First-principles data

DFT (r2SCAN) predicts that LaNi$_{4}$Pt (Cmmm) has a ρ of 10.58 g/cm3, an energy above the convex hull of competing phases of -22 meV/atom, an energy of cohesion of 5.15 eV atom⁻¹ and a DOS at E$_{F}$ of 0.68 per eV per atom. the study of a defect (r²SCAN, against HSE06's band edges, with one trapped carrier's self-interaction removed) gives a Sc dopant on a Sn site in Ca$_{2}$SnO$_{4}$ (Pbam) a defect formation enthalpy at mid-gap E$_{F}$ under the growth conditions most favourable to the defect of 0.49 eV. DFT (r2SCAN) gives the (001) TiPdSi surface (Pnma) an E$_{vac}$ − E$_{F}$ of 4.2 eV. DFT (r2SCAN) gives ordered Mg$_{0.4}$Cd$_{0.2}$Zn$_{0.4}$S (Cm) a magnetization M of 0.0 μ_B/atom. r²SCANh gives MoCr$_{11}$Si$_{24}$ (F222) a magnetization M of 0.0 μ_B/atom. DFT (r2SCAN) gives the (01-2) surface of Ni7Pt4 (P-1) an E$_{vac}$ − E$_{F}$ of 4.8 eV. DFT (r2SCAN) predicts that Ti7Al24Sb (P4/mmm) has an atomic volume of 16 Å^3/atom. DFT (r2SCAN) predicts that ScH (Fm-3m) has a calculated bandgap of 0.0 eV. r²SCAN+rVV10 predicts that La$_{5}$BiAs$_{4}$ (R-3m) has a calculated bandgap of 0.0 eV. hybrid DFT (HSE06) predicts that Y10S19 (P42/n) has a calculated minimum direct energy gap of 1.22 eV and a calculated band gap with SOC of 1.22 eV. hybrid DFT (HSE06) gives SrLa$_{8}$Sc$_{7}$O$_{24}$ (P-1) an E$_{form}$ of -3.5 eV atom⁻¹. DFT (r2SCAN) gives the (100) surface of K2Zn5As4 (Cmcm) (remark: on (100), next to As, K and Zn) a DFT-r2SCAN reaction barrier for H$_{2}$ dissociation from the adsorbed molecular precursor of 0.82 eV, a r2SCAN H$_{2}$(g) dissociative chemisorption barrier of 0.77 eV and a r²SCAN transition state energy for dissociative chemisorption of H$_{2}$ of 0.77 eV.